Compound & Space group & Functional & Vibrational free energy (50 K) [meV/atom] & Vibrational free energy (100 K) [meV/atom] & Vibrational free energy (200 K) [meV/atom] & Vibrational free energy (298 K) [meV/atom] & Vibrational free energy (600 K) [meV/atom] & Vibrational free energy (1000 K) [meV/atom] \\
\hline
CaSi$_{2}$O$_{5}$ & P$\bar{1}$ & r2SCAN meta-GGA & 93 & 93 & 88 & 78 & 15 & -120 \\
Ag$_{2}$Te$_{2}$S & C2/m & r2SCAN+rVV10 & 18 & 9 & -24 & -68 & -247 & -545 \\
ZrFe$_{4}$Si$_{2}$ & Pnnm & r2SCAN meta-GGA & 45 & 43 & 31 & 10 & -96 & -295 \\
SrV$_{2}$O$_{6}$ & C2/c & r2SCAN meta-GGA & 71 & 68 & 56 & 35 & -61 & -243 \\
Li2(N2H4)(BH4)2 & P212121 & r2SCAN+rVV10 & 213 & 212 & 207 & 199 & 152 & 54 \\
fibrous red P & P-1 & r2SCAN+rVV10 & 54 & 52 & 41 & 21 & -77 & -264 \\
La2NTeF & I-4m2, no. 119 & r2SCAN meta-GGA & 37 & 33 & 14 & -15 & -146 & -378 \\
G-phase Mg$_{6}$Ni$_{16}$Si$_{7}$ & - & r2SCAN meta-GGA & 44 & 43 & 31 & 10 & -95 & -294 \\
Sc$_{4}$TiN$_{4}$ & I4/m & r2SCAN meta-GGA & 67 & 67 & 61 & 48 & -28 & -185 \\
Nb$_{2}$O$_{3}$ & C2/c & r2SCAN meta-GGA & 69 & 68 & 62 & 49 & -28 & -185 \\
In$_{3}$Te$_{2}$Se & I4/mmm & r2SCAN+rVV10 & 14 & 5 & -28 & -73 & -256 & -560 \\
MnSeS & R3m & r2SCAN+rVV10 & 38 & 35 & 20 & -5 & -124 & -340 \\
Fe2InSnO6 & P1 & r2SCAN+U & 63 & 62 & 54 & 38 & -48 & -218 \\
BiMgIrO$_{6}$ & P$\bar{3}$1c & r2SCAN meta-GGA & 66 & 64 & 55 & 39 & -47 & -217 \\
RaAl4S7 & Pmn21 & r2SCAN meta-GGA & 48 & 45 & 30 & 6 & -107 & -315 \\
Ba$_{3}$In$_{2}$O$_{5}$Se & P4/mmm & r2SCAN meta-GGA & 40 & 36 & 17 & -12 & -141 & -370 \\
Mn$_{3}$GeC & I4/mcm & r2SCAN meta-GGA & 53 & 51 & 40 & 20 & -80 & -270 \\
Ca$_{5}$GeSe$_{6}$ & C2/m & r2SCAN+rVV10 & 26 & 22 & 0.0 & -32 & -176 & -426 \\
CsVN$_{2}$ & Fd$\bar{3}$m & r2SCAN meta-GGA & 61 & 58 & 43 & 21 & -85 & -280 \\
LiScS$_{2}$ & R$\bar{3}$m & r2SCAN meta-GGA & 42 & 40 & 28 & 6 & -102 & -304 \\
ZnAlPSe & R3m & r2SCAN meta-GGA & 42 & 40 & 25 & 0.0 & -116 & -327 \\
MgSiTeO6 & P-31c & r2SCAN meta-GGA & 87 & 87 & 82 & 71 & 8 & -129 \\
Sr$_{3}$Mn$_{2}$FeO$_{9}$ & P$\bar{3}$m1 & r2SCAN+U & 58 & 56 & 47 & 29 & -64 & -243 \\
Na$_{4}$SiO$_{4}$ & P$\bar{1}$ & r2SCAN meta-GGA & 66 & 64 & 55 & 37 & -52 & -226 \\
NiAs-type CuSn & P63/mmc & r2SCAN meta-GGA & 23 & 18 & -7 & -42 & -196 & -459 \\
Mn(CO3)2 & P21/c & r2SCAN+U & 115 & 114 & 109 & 98 & 38 & -89 \\
DyPdBi & F$\bar{4}$3m & r2SCAN meta-GGA & 19 & 12 & -16 & -55 & -221 & -501 \\
LiCdBO$_{3}$ & P$\bar{1}$ & r2SCAN meta-GGA & 90 & 88 & 80 & 65 & -12 & -165 \\
NaGdSe$_{2}$ & R$\bar{3}$m & r2SCAN+rVV10 & 23 & 19 & -5 & -39 & -190 & -449 \\
Ca$_{2}$LuRuO$_{6}$ & P2$_{1}$/c & r2SCAN meta-GGA & 61 & 59 & 50 & 32 & -58 & -234 \\
RbBe$_{2}$PH$_{2}$ & Cmcm & r2SCAN meta-GGA & 110 & 108 & 98 & 83 & 8 & -140 \\
Ag2PdPt3S8 & P2/m & r2SCAN meta-GGA & 41 & 37 & 21 & -4 & -124 & -340 \\